Computed values

Compound; Space group; System; Functional; Density of states N(E) averaged over approximately EF ± 0.4 eV [states/eV per atom]
tetragonal hafnium molybdenum nitride HfMoN; P4/nmm; substitutional oxygen on the nitrogen site (O_N), 1 in every 8 substituted; DFT-PBEsol; 0.385
hexagonal intermetallic Zr6NiGa2; P-62m; neutral interstitial gallium (Ga_i), 27 atoms per supercell; optB88-vdW; 1.002
monoclinic intermetallic Ti5NbCo6; C2/m; -; DFT-r2SCAN; 0.816
monoclinic platinum nickel germanide PtNi7Ge8; Cm; substitutional cobalt on the nickel site (Co_Ni) (site 4 of 5), 1 in every 14 substituted; DFT (LDA); 0.336
tetragonal intermetallic Ta4MoCr; P4/mmm; neutral molybdenum-site vacancy (V_Mo), 24 atoms per supercell; DFT-r2SCAN; 0.924
permingeatite (Cu3SbSe4); -; substitutional sodium on the copper site (Na_Cu) (site 2 of 2), 1 in every 12 substituted; HSE03; 0.084
AlB2-type TaB2; -; substitutional antimony on the tantalum site (Sb_Ta), 4.17% Sb substitution; BEEF-vdW; 0.317
Ca2Ir4ZnP3; P-4m2; neutral Ir vacancy (site 3 of 3), 30-atom cell; DFT-PBEsol; 0.364